When a defect pair of O-site F and Mg-site Ti (F_O–Ti_Mg) in MgO (space group Fm-3m) (charge 0, spin 3/2, about Cs symmetry, nucleus: O with 5 Mg at 2.00 to 2.11 Å and 1 Ti at 2.22 Å, 2.22 Å from the atom with the most spin, mean of 2 alike) is calculated with HSE06, the atomic p spin population ρ_p (PAW sphere) is 0.024 electrons.

We ran PW6B95-D3(BJ)//ωB97X-D3(BJ) on the gas-phase silylation Mo((CH3)3CN)2Cl2 + Si2H6 → Mo((CH3)3CN)2(SiH3)Cl + SiH3Cl (remark: not checked against measurements) and found that its ΔH_r(T = 298 K) is 8.0 kJ/mol.

When layered hexagonal (held flat) AlN with Sr on 4.17% of the cation sites and Zr on 4.17% of the cation sites (stress-free, one quasi-random Al44Sr2Zr2N48 cell) is calculated with PBEsol (remark: not checked against measurements), the energy relative to the wurtzite phase is 196.3 meV per formula unit.

When an In atom (neighbours O at 2.08, 2.10, 2.17 and 2.27 Å; H at 1.81 Å; nearest metal Zn at 3.22 Å; 1.81 Å from the defect) at an O vacancy holding two H (charge +2; as one H on metal and a hydroxyl; the missing O was bonded to 1 In and 3 Zn; nearest metals In at 1.9 Å, Zn at 2.2 Å, Zn at 2.2 Å, Zn at 2.3 Å and In at 3.3 Å) in amorphous indium zinc oxide with an atomic In:Zn ratio of 1:3 is calculated with HSE06 ΔSCF on r2SCAN geometries (remark: not checked against measurements; a learned potential made the glass; without the cell's charged background, about 0.2 eV higher per unit of positive charge), the In 3d core-level shift (CLS) from the mean In binding energy in the pristine film is 0.34 eV.

We ran r2SCAN ΔSCF on r2SCAN+rVV10 geometries on a C atom (in C12H33HfN4; bonded to 2 H, N and C; one of 4 alike) of reacted Hf(NEtMe)4 (turned into C12H33HfN4 (with H from the slab, on O)) on (0001) face of beta-Si3N4 bearing 6.0 OH and 6.0 NH species per square nanometre (surface coverage 0.67 nm⁻²) (remark: its lab check passed, but had no case like this; the surface is metastable, as it has a lower form; other products may be lower) and found that its C 1s BE (vs. E_vac of the adsorbate-free surface, one-point calibration to experiment) is 290.99 eV.

When the surface reaction BHN(C(CH3)(NCH3))(CH3)(ads) → Me-amd(ads) + BH(ads) on Co(0001) (Me-amd: N,N'-dimethylacetamidinate) is calculated with harmonic transition-state theory on rev-vdW-DF2 (remark: this method missed its lab check on barriers), the log10 of the forward rate constant in s⁻¹ at 200 °C is 4.4, the log10 of the forward rate constant in s⁻¹ at 300 °C is 6.1, the log10 of the forward rate constant in s⁻¹ at 400 °C is 7.3 and the log10 k_b (s⁻¹ per site, unit coverages) at 300 °C is 9.6.

When a HfN(001)/Pca2_1-Hf0.5Zr0.5O2(001)/HfN(001) capacitor under short-circuit boundary conditions (8-cation-plane film, ordered alloy, HfN (rock salt) strained in-plane to the film, abrupt interfaces, single domain, P referenced to cubic fluorite, plane 1 at the interface P points away from) is calculated with r2SCAN+rVV10 (remark: not checked against measurements; the film became distorted at an interface), the DOS at the Fermi level in cation layer 7 is 0.018 per eV per cation and the DOS at the Fermi level in cation layer 8 is 0.11 per eV per cation.

When CH2CHCH2-precovered Rh(111) (3.0 CH2CHCH2 per nm²) with adsorbed CH2CH2I (supercell area of 1.01 nm²) is calculated with r2SCAN+rVV10//rev-vdW-DF2 (remark: the same calculation in rev-vdW-DF2 missed its lab check on clean surfaces; the layer rearranges into a higher form than its reference, and a lower one may exist; an adsorbed state may be short-lived; the slab's lower magnetic state isn't used), the ΔE_form with CH4, HI and H2 gases as the energy reference is 1.00 eV.

When a defect pair of Ga-site Al and Ga-site Fe (Al_Ga–Fe_Ga) in hexagonal GaN (charge 0, spin 5/2, about C1 symmetry, nucleus: Ga with 4 N at 1.95 Å, 3.2 Å from the atom with the most spin) is calculated with DD-PBE0 on HSE06 geometries (remark: the isotropic part lacks core polarization), the isotropic hf interaction constant a of ⁶⁹Ga is 7.13 MHz and the dipolar hyperfine coupling T(⁶⁹Ga) (A∥ = A_iso + 2T) is 1.00 MHz.

When the gas-phase dissociative ionization e⁻ + V(O)Et3 → V(O)Et2⁺ + C2H5 + 2 e⁻ is calculated with r2SCAN-D4//ωB97X-D3(BJ) (remark: not checked against measurements), the thermodynamic threshold energy at 0 K is 8.88 eV.

We ran LDA on r2SCAN+rVV10 geometries on a free-standing fluorite (Fm-3m) CeO2(111) slab with 5 cation layers (with 1 × (3 O → 2 N) substitution on each surface per 51 Å² cell) (remark: not checked against measurements) and found that its surface energy per unit area (mean of both faces, relative to the crystal and free NH3 and H2O at 0 K) is 2.7 J/m^2, its energy relative to the bulk cubic (fluorite, Fm-3m) phase and free NH3 and H2O at 0 K is 874.8 meV per cation, its reaction energy per 3 O replaced by 2 N in the bare film, consuming NH3 and releasing H2O (negative if favorable) is 5.503 eV and its abs(E_vac(top face) − E_vac(bottom face)) is 0.00 eV.

We ran r2SCAN+rVV10 on the band of the symmetric N-C stretch of CH3 bonded to N (mixed with the rock of CH3 bonded to N; Si-N stretch of N bonded to two C and Si; the higher in wavenumber of 2 such; one mode per cell) at the reacting site after the step O-SiMe3* + SiH(NMe2)3 → O-SiH(NMe2)2* + SiMe3(NMe2) (earlier: SiMe3(NMe2) binds at O-H and loses NMe2 as HNMe2) on α-cristobalite SiO2(101) with 4.9 single silanols per nm² (1.6 nm² cell) (remark: the product may have lower forms) and found that its average interatomic distance in the bonds that stretch is 1.452 angstrom, its Cartesian interatomic force constant along the bond is 21.0 eV/Å² and its share of the assigned vibration in the band is 39 %.

When titanium segregated at the Ir(111)∥N-terminated wz-AlN(000-1) coincidence interface (one impurity atom per 0.77 nm², near-coincidence match of 4:3 surface cells, in-plane rotation 30°, misfit accommodated by straining AlN 1% and 1%) is calculated with r2SCAN (remark: not checked against measurements; an idealized interface, with no sites tried inside the AlN; the fracture surfaces are metastable; includes a transfer of charge that parted faces wouldn't have), the free-surface segregation energy of a solute from a substitutional site in bulk Ir to the AlN fracture surface (negative if bound) is -2.24 eV.

When a surface Ti atom (bonded to 5 O, and to N of the adsorbate; 0.4 Å below the adsorbate-free surface's top heavy atom) beside the adsorbed product of the step SiH3* → SiH2* + H* (earlier: SiH3(NiPr2) dissociates at its bond to NiPr2) on bare anatase TiO2(101) (coverage 0.86 per nm²) is calculated with HSE06 ΔSCF on r2SCAN+rVV10 geometries (remark: its lab check passed, but had no case like this; its calibration, in a metal, may not carry over; the product may have lower forms; less sure for a transition metal in a compound), the Ti 2p3/2 BE (vs. E_vac of the adsorbate-free surface, one-point calibration to experiment) is 462.80 eV.

We ran PBEsol + dilute-defect thermodynamics with r2SCAN vibrations on antisite–interstitial pair (Mo_Si + Si_i) in MoSi2 (space group I4/mmm) (most stable configuration found) (remark: not checked against measurements; may not be converged with the cell's size) and found that its base-10 logarithm of the equilibrium number of defects per lattice site at 400 °C in the stoichiometric compound is -59.6, its log10 of the equilibrium defect concentration per lattice site at 400 °C with 0.2 at.% excess Mo is -39.3 and its log10 of the equilibrium defect concentration per lattice site at 400 °C with 0.2 at.% excess Si is -74.1.

We ran harmonic transition-state theory on r2SCAN+rVV10//rev-vdW-DF2 on the reaction HI* + O* → OH* + I* on Al-terminated D023-ZrAl3(110) (remark: the same calculation in rev-vdW-DF2 missed its lab check on barriers; no saddle was found on the path) and found that its log10 of the forward rate constant in s⁻¹ at 200 °C, per site at unit coverages is 11.5, its log10 of the forward rate constant in s⁻¹ at 300 °C, per site at unit coverages is 11.9, its log10 of the forward rate constant in s⁻¹ at 400 °C, per site at unit coverages is 12.1 and its log10 k_b (s⁻¹ per site, unit coverages) at 300 °C is -0.5.

We ran ωB97M-V/SMD//B3LYP-D4 on the first reaction intermediate in the aqueous-phase scission of the Si–O linkage of SiF3–OSi(OH)3 (modelling SiO2) by F⁻ (2 further explicit waters, etchant at 1 mol/L, associative path; at this point: adduct) and found that its bond order (Wiberg) of the Si–O linkage to the departing fragment is 0.70, its charge of the central Si in Knizia's intrinsic atomic orbital scheme is 2.05 e and its net atomic charge of the leaving O from IAO population analysis is -1.03 e.

When PH3 adsorbed on hydroxylated monoclinic ZrO2(001) with 7.5 × 10¹⁴ bridging OH per cm² (molecularly adsorbed at 0.93 per nm²) is calculated with r2SCAN+rVV10 in VASP (remark: not checked against measurements), the E_slab+ads − E_slab − E_ads,free is -0.53 eV.

We ran LAK with a full core hole on r2SCAN geometries on an O atom (neighbours Ga at 1.83 Å (which has 4 O), Zn at 1.99 Å (4 O), In at 2.18 Å (6 O)) in amorphous In-Ga-Zn-O (In:Ga:Zn = 2:2:1) (pristine, quenched model 8, 1 eV broadening, energies calibrated against the measured ZnO peak) (remark: such values missed their lab check; a learned potential made the glass) and found that its O K-edge absorption onset at a cross section of 0.25 Mb is 531.80 eV, its center of mass of the O K-edge XAS spectrum between 528 and 548 eV is 538.41 eV, its energy of the 1st of 2 peaks in the oxygen K-edge X-ray absorption spectrum is 535.3 eV and its absorption peak position E_peak at the O K edge (peak 2 of 2) is 538.4 eV.

We ran HSE06 on r2SCAN geometries on a Zn atom (neighbours O at 1.92, 2.00, 2.04 and 2.12 Å; nearest metal Ga at 3.08 Å; 2.84 Å from the defect) at interstitial H (charge +1; as a hydroxyl; nearest metals Ga at 2.3 Å, Zn at 2.4 Å, Zn at 2.8 Å, Ga at 3.0 Å and Ga at 3.3 Å) in amorphous gallium zinc oxide with an atomic Ga:Zn ratio of 5:1 (remark: such values missed their lab check; a learned potential made the glass) and found that its ⁶⁷Zn quadrupole coupling C_Q (eQV_zz/h) is -26.4 MHz and its electric field gradient asymmetry parameter is 0.71.

When one extra Sb atom in phosphosilicate glass whose P:Si atomic ratio is 1:8 (charge state 0, averaged over cells) is calculated with r2SCAN (remark: not checked against measurements; the glass is a bond-switching model; a lower path may be missing), the activation barrier for moving 10 Å from the ground-state site is 2.05 eV.

We ran r2SCAN on an In atom (bonded to 4 O; 3.59 Å from the defect) at interstitial H (charge -1; as H on metal; nearest metals In at 1.8 Å, Zn at 1.9 Å, Ga at 2.7 Å, Zn at 2.8 Å and In at 3.6 Å) in amorphous In-Ga-Zn-O (In:Ga:Zn = 2:1:2) (remark: such values missed their lab check, which had only other elements; a learned potential made the glass; usually not the lowest form at this charge; includes a lasting rearrangement of the glass) and found that its ¹¹⁵In nuclear quadrupole coupling constant (C_Q) is -298 MHz and its electric field gradient asymmetry parameter is 0.51.

When OCHCC(O)O(ads) on Ir(100) is calculated with RPBE//rev-vdW-DF2 (remark: the same calculation in rev-vdW-DF2 missed its lab check), the ΔE_form with H2O, CH4 and H2 gases as the energy reference is 5.57 eV.

When the V_Pt–P complex in PtAl2 (space group Fm-3m) is calculated with RPBE on rescaled r2SCAN geometries (remark: not checked against measurements; the lowest interstitial has a host atom off its site, which may take a high barrier to reach; in the undisturbed crystal it would dissolve less, bind to vacancies much more strongly and perhaps move faster), the common logarithm of the vacancy content per matrix atom that puts half of the P in P–vacancy complexes at 100 °C is -33.0, the common logarithm of the vacancy content per matrix atom that puts half of the P in P–vacancy complexes at 400 °C is -18.2 and the common logarithm of the vacancy content per matrix atom that puts half of the P in P–vacancy complexes at 800 °C is -11.3.